Computed values

Compound & Space group & Functional & Remark & Result & measured \\
\hline
SrCaPt2Cd & Imm2, orthorhombic & rev-vdW-DF2 & - & electronic density of states near the Fermi level (within about 0.2 eV) 0.432 states/eV per atom & - \\
ordered Mo0.4W0.6N & P-6m2, hexagonal & HSE06 & - & electronic density of states near the Fermi level (within about 0.2 eV) 0.468 states/eV per atom & - \\
MoRh2Zn & I4/mmm & WC & - & electronic density of states near the Fermi level (within about 0.2 eV) 0.709 states/eV per atom; average Fermi velocity 3.164 10⁵ m/s & - \\
Ti4Ag3Hg & I4/mmm, tetragonal & BEEF-vdW & - & electronic density of states near the Fermi level (within about 0.2 eV) 1.334 states/eV per atom & - \\
Au2Ag3In & P-6m2 & vdW-DF-cx & - & electronic density of states near the Fermi level (within about 0.2 eV) 0.251 states/eV per atom & - \\
B2 CoFe & Pm-3m, cubic & r2SCAN+SOC & - & electronic density of states near the Fermi level (within about 0.2 eV) 0.362 states/eV per atom; highest spin magnetic moment among all atomic sites 3.038 Bohr magnetons; largest magnitude of the atomic orbital moment μ_L 0.060 Bohr magnetons & ordered moment 2.9 μB (for Fe) \\
Sc3Rh3Ge2Si & P-62m & HSE06 & - & electronic density of states near the Fermi level (within about 0.2 eV) 0.238 states/eV per atom & - \\
CaCrMnP2 & I-4m2 & PBEsol & - & electronic density of states near the Fermi level (within about 0.2 eV) 0.576 states/eV per atom; spin polarization near the Fermi level -2.19 %; shear modulus (VRH average) 78.80 GPa; polycrystalline Young's modulus (Hill) 189.1 GPa; C11 223.0 GPa; C12 98.86 GPa & - \\
PtPd2In3 & P4/mmm & WC & - & electronic density of states near the Fermi level (within about 0.2 eV) 0.385 states/eV per atom & - \\
Cu8Ga & I4/mmm, tetragonal & optPBE-vdW & - & electronic density of states near the Fermi level (within about 0.2 eV) 0.304 states/eV per atom & - \\
CaWF6 & Fm-3m, cubic & rSCAN & doubtful: the average over energy may be far from the value at the Fermi level itself, and can even change the other way & electronic density of states near the Fermi level (within about 0.2 eV) 1.877 states/eV per atom & - \\
InGeSb2 & R-3m, rhombohedral & OFR2 & - & electronic density of states near the Fermi level (within about 0.2 eV) 0.510 states/eV per atom; average Fermi velocity 9.627 10⁵ m/s & - \\